First-principles data

DFT (r2SCAN) predicts that P at the Σ9 (114)[1-10] symmetric tilt grain boundary in fcc Ir (substituting for Ir 1.5 Å from the boundary plane, one solute atom per 1.25 nm²) (remark: this method missed its lab check) has a segregation energy from a substitutional site in bulk Ir (negative if bound) of -1.29 eV.